| Compound | Case | Theory | Remark | Coverage-averaged reaction energy, 0 → this coverage [eV] |
|---|---|---|---|---|
| TiN(111), with a full layer of O in the places of the next N, after adsorbing 9.7 F per nm² | reaction F(g) → F(surface), 0.93 nm² cell | RPBE//r2SCAN+rVV10 | not checked against measurements; a rebuilt layer, which a real surface needn't reach | -4.35 |
| bare 2×1-reconstructed diamond(100), dimers symmetric, following fluorine adsorption to 7.9 × 10¹⁴ cm⁻² | reaction HF(g) → F(surface) + 1/2 H2(g), 1.01 nm² cell | rev-vdW-DF2//r2SCAN+rVV10 | r2SCAN+rVV10 missed its lab check on metals; r2SCAN+rVV10's magnetism here may be an artefact | -1.05 |